At the transition-state theory on rev-vdW-DF2//r2SCAN+rVV10 (no better than guessing on published processes) level, the initial uptake of bis(ethylcyclopentadienyl)ruthenium after the inhibitor chlorotrimethylsilane (100 Pa; a full layer wherever it stays) on bare Ru(0001) versus methylated amorphous SiO2 (a model of SiOCH), with 2.8 Si-CH3 and 1.4 OH per nm² (precursor at 10 Pa) (remark: this method missed its lab check on sticking probabilities; first steps on ideal surfaces, not a film's selectivity; one patch of a glass that a learned potential made; the limits are for a further step that takes 1 s or no time; the slab may have a lower form; this approach missed its lab check on selectivity; uptake on Ru(0001) may be too high; uptake on SiOCH may be too high) shows a lower limit of log10 of the uptake-rate ratio Ru(0001)/SiOCH at 150 °C of 19.1 and an upper limit of the common logarithm of the uptake rate on Ru(0001) divided by that on SiOCH, 150 °C of 22.0.